{"compound": "Cu2Mn3O8 (copper manganese oxide)", "space_group": "C2/m", "method": "r2SCAN+U", "ΔE_hull [meV per atom]": 12, "mass density [g/cm^3]": 5.32, "experimental value": "density = 5.23 g/cm³ (monoclinic, single crystal, directly measured density, not X-ray)"}
{"compound": "Na5Cu3HAs4O16", "space_group": "P-1", "method": "r2SCAN+U", "ΔE_hull [meV per atom]": 0.0, "mass density [g/cm^3]": 4.00}